First-principles data

a-In–Ga–Zn–O with cation ratio In:Ga:Zn = 1:1:2, O atom (of those within 4 Å) whose 1s level changes most at an O vacancy holding one H (charge +1) by r2SCAN ΔSCF (remark: not checked against measurements; a learned potential made the glass; some sites include a lasting rearrangement of the glass) => 1σ spread of the O 1s core-level binding-energy shift over 24 sites 0.50 eV